Simulation summary

Compound  System  Theory  Remark  Reaction energy to the adsorbed products, relative to the separated reactants [eV]  Reaction energy including product desorption, relative to the separated reactants [eV]  Energy cost of desorbing the volatile by-product [eV]
non-crystalline HfO2 with 6.7 surface OH groups per square nanometer  reaction C8H11O2Si* + H2O → C8H12O3Si + H* at a full inhibitor layer of trimethoxy(phenyl)silane (bound by SiPh(OMe)3 + H* → SiC8H11O2* + CH4O; 2.5 per nm²), 1.19 nm² supercell  r2SCAN+rVV10  this method missed its lab check on layers' densities and losses; one patch of a glass that a learned potential made  0.23  1.36  1.12